a-In-Zn-O (cation ratio In:Zn = 1:3), Zn atom (bonded to 5 O at 2.01 to 2.30 Å), defect-free, melt-quenched sample 6 by LAK on r²SCAN geometries (remark: such values missed their lab check; a learned potential made the glass) → ⁶⁷Zn NQCC (C_Q) -14.8 MHz
CoCp(CO)2 adsorbed on Co/Si-terminated CoSi(100) precovered with 15.4 H per nm², 1.56 nm² cell by optB88-vdW//rev-vdW-DF2 (remark: the same calculation in rev-vdW-DF2 missed its lab check on clean surfaces) → Ead (negative = bound) -1.49 eV, ΔE_ads relative to the clean surface (positive = weaker adsorption) 0.78 eV
GeH4 adsorbed on W(110), with half a layer of O in threefold hollows (2×1), coverage 0.88 per nm², reacted: split into GeH3 (on W) and H (on W), 1 Ge-H bond opened by r²SCAN+rVV10 (remark: not checked against measurements; other products may be lower) → reactive adsorption energy from the gas (negative if exothermic) -1.70 eV
HfO2 [Pca21], N on O's site next to Y on Hf's site, charge 0, at a 3-fold site of O, C1 symmetry, atom: the defect's N, with 1 O, 3 Hf and 1 Y as neighbours by r2SCAN meta-GGA → maximum eigenvalue of the atom's 3×3 on-site Hessian block (all other atoms frozen) 26.3 eV/Å², second-largest eigenvalue of the single-atom Hessian (all other atoms frozen) 13.8 eV/Å², self-force constant along the softest principal axis with the rest of the lattice frozen 9.33 eV/Å²
ordinary bond between two Si atoms near the SiO2/Si(001) boundary in model 2, 1.9 Å into the Si from interface 1, total charge +1, reaction: Si-H-Si → Si-Si + H on a nearby anion by HSE06 hybrid DFT (remark: one path at one site in one model; the products have a lower arrangement; not checked against measurements) → reverse reaction barrier 0.68 eV, energy difference between final and initial states, E_f − Ei 0.77 eV
a-In-Zn-O (cation ratio In:Zn = 2:1), In atom (bonded to 5 O at 2.04 to 2.22 Å), defect-free, melt-quenched sample 7 by r²SCAN with semicore states (remark: such values missed their lab check, which had only other elements; a learned potential made the glass) → ¹¹⁵In C_Q 199 MHz
a C vacancy with added 3 H near the interface of nitrided SiO2 on the polar faces of 4H-SiC, 3.8 Å into the 4H-SiC from interface 1, the Si face, (0001), of 4H-SiC against nitrided SiO2 by r2SCAN meta-GGA (remark: one site in one model; not checked against measurements) → binding energy (positive if bound) relative to 3 free H atoms (Fermi level at the CBM of 4H-SiC) 6.71 eV
polar orthorhombic (Pca21) Hf0.5Zr0.5O2 with Sr on 6.25% of the cation sites and Nb on 12.5% of the cation sites, stress-free, one quasi-random Hf13Zr13Nb4Sr2O64 cell, uniform polarization reversal with oxygen crossing the cation planes, through Pbcm by DFT-LDA (remark: the same calculation in r2SCAN+rVV10 missed its lab check; real films switch at far lower fields) → intrinsic coercive field from the maximum slope of the switching path, forward 14.5 MV/cm, Ec,int from the path's maximum slope, backward direction 16.5 MV/cm
cubic Mo-Al compound Mo3Al [Pm-3n], vacancy-mediated Ta diffusion, on the Mo sublattice, in a pair with one Mo vacancy by optB86b-vdW on r²SCAN geometries (remark: not checked against measurements) → solute–vacancy binding energy (positive = attractive) 0.17 eV
hydroxylated α-Al2O3(1-102), with 4.1 terminal OH and 4.1 bridging OH per nm², C atom (in C2H5S; bonded to 3 H and C) of reacted EtSH (split into C2H5S (on Al) and H (on O)), coverage 0.82 per nm² by r²SCAN on r²SCAN+rVV10 geometries (remark: other products may be lower) → Bader charge on C in the ground state 0.11 e, final-state partial charge on C from Bader analysis, including the charge of the core hole -1.11 e, screening electrons gained by the adsorbate with the core hole (Bader count, which overstates charge transfer) 0.12
wurtzite Al0.67Sc0.33N with Ca on 8.33% of the cation sites and Ti on 8.33% of the cation sites, stress-free, one quasi-random Al24Sc16Ti4Ca4N48 cell, single domain by r²SCAN+rVV10 (remark: this method missed its lab check; uncertain, as one strain is very soft) → d31 -14.5 pm/V, d15 -2.1 pm/V
TiAlN2 [I41/amd], Br trapped at a vacancy of N, Br next to 3 Al and 3 Ti and 10 N, including the vacancy's formation, Br taken from HBr with release of H2, removed N referred to the pure element by r²SCAN+rVV10 on rescaled r²SCAN geometries (remark: not checked against measurements) → solution energy without ZPE correction 8.45 eV, energy of dissolution (r2SCAN ZPVE included) 8.47 eV
α-Ga2O3 (R-3c) with Sn on 3.12% of the Ga sites (1.3×10²¹ cm⁻³), periodic array of neutral dopants, at the undoped r2SCAN lattice, no spin-orbit coupling by LAK on r²SCAN geometries (remark: the same calculation in HSE06 missed its lab check) → electron optical mass (pristine host, rigid-band model, same carrier concentration) 0.438 m_e, unscreened plasma energy of the undoped host in the rigid-band approximation at the same electron concentration 2.02 eV
acetylacetone (enol) adsorbed on Ge(111), with one H on each top Ge atom, adsorbed as the whole molecule, 0.80 per square nanometre by HSE06-D3//r²SCAN+rVV10 (remark: not checked against measurements) → energy of adsorption, negative when adsorption is favorable -0.44 eV
CHCHCCH(O)CH2CH2CCH* dissociation to CHCHCCH(O)CH2CH2CC* + H* at the (100) surface of rhodium by RPBE//rev-vdW-DF2 → forward barrier Ea,fwd, referenced to the adsorbed reactant 0.72 eV
RuO2(100)(O-terminated)/Hf0.5Zr0.5O2(001)/RuO2(100)(O-terminated) supercell in short circuit, with Hf0.5Zr0.5O2 in the monoclinic P21/c phase, 8 cation planes thick, ordered alloy, clamped to the polar phase's lattice, twofold axis a along the polar phase's long axis, rutile RuO2 strained to fit the film, abrupt single-domain model by RPBE on r²SCAN+rVV10 geometries (remark: the same calculation in HSE06 missed its lab check) → electron barrier height averaged over both interfaces 2.49 eV, mean Schottky barrier for holes at the two interfaces 1.44 eV
a-InGaZnO (In:Ga:Zn = 2:3:1), In atom (bonded to 5 O; 3.98 Å from the defect) at an O vacancy (charge 0; the missing O was bonded to 3 In and 1 Ga; nearest metals In at 1.7 Å, In at 2.3 Å, Ga at 2.5 Å, Ga at 2.8 Å and In at 2.8 Å) by r2SCAN meta-GGA (remark: such values missed their lab check, which had only other elements; a learned potential made the glass) → ¹¹⁵In C_Q 187 MHz, electric field gradient asymmetry parameter 0.50
dissociation of Al(acac)(CH3)2* into Al(CH3)2* and acac* (acac = acetylacetonate) at Cu(111), acac: acetylacetonate by RPBE//rev-vdW-DF2 (remark: DFT didn't follow the whole path; the reactant is unbound in this method, so this means little) → forward barrier Ea,fwd, referenced to the adsorbed reactant 2.06 eV
Nb4N3 [I4/mmm], Zn on Nb's site, the lowest of the inequivalent sites, rich limits set by the pure elements or spontaneous vacancies, ignoring other compounds by PBEsol on r²SCAN geometries (remark: not checked against measurements) → solution energy of Zn under Nb-rich conditions, relative to bulk Zn 2.43 eV, solution energy of Zn under N-rich conditions, relative to bulk Zn 0.39 eV
GaN(0001), with NH2 on three in four of the top Ga atoms and NH3 on the rest, C atom (in C5HF6O2, which has no bond to the surface; bonded to H and 2 C) of reacted hexafluoroacetylacetone (enol) (split into C5HF6O2 (with no bond to the surface) and H (on N)), coverage 0.95 per nm² by HSE06 ΔSCF on r²SCAN+rVV10 geometries (remark: not checked against measurements; the slab has an unscreened polarization field; other products may be lower) → C 1s core-level shift (CLS) referenced to C bonded to H and 2 C atoms in gas-phase hexafluoroacetylacetone (Hhfac) -3.48 eV
cubic magnesium cadmium telluride Mg3CdTe4 [P-43m], interstitial Co atom, atomically ordered alloy by HSE06 hybrid DFT (remark: a lower state may be missing; this method missed its lab check) → maximum stable charge state 2 e, lowest stable defect charge state -1 e
Si2N2O [Cmc21], Sc on Si's site, charge +1, spin 1, about C1 symmetry, nucleus: N with 2 Si at 1.73 Å and 1 Sc at 2.08 Å, 3.0 Å from the atom with the most spin by r²SCAN on HSE06 geometries (remark: in a test radical the isotropic part was over 25% off the all-electron value) → ¹⁴N isotropic hyperfine coupling constant 17.7 MHz, axial part b of the ¹⁴N hyperfine interaction (A∥ = a_iso + 2b) 14.8 MHz
amorphous In-Ga-Zn oxide (In:Ga:Zn = 1:4:1), O atom (bonded to 3 Ga; 2.84 Å from the defect) at an O vacancy (charge +2; the missing O was bonded to 3 Ga; nearest metals Ga at 2.4 Å, Ga at 2.7 Å, Ga at 2.9 Å, Ga at 3.3 Å and Ga at 3.5 Å) by r2SCAN meta-GGA (remark: not checked against measurements; a learned potential made the glass; without the cell's charged background, about 0.2 eV higher per unit of positive charge; with the core hole its sign may differ) → initial-state O 1s core-level shift (CLS) from the mean O binding energy in the defect-free film -0.09 eV, ΔEB(O 1s, initial state) with respect to the same site in the defect-free cell 0.07 eV
proton-transfer transition state of the gas-phase ligand exchange AlH(CH3)2 + CH3C(O)OH → Al(CH3C(O)O)(CH3)2 + H2, on the singlet potential energy surface by ωB97X-D3(BJ) → d(Al–H) of the breaking bond 1.74 Å, Mayer bond order of the breaking Al–H bond 0.50, d(H–O) of the breaking bond 1.23 Å, Mayer bond order of the breaking H–O bond 0.43, bond-forming Al···O distance 1.87 Å, forming-bond Al-O Mayer BO 0.68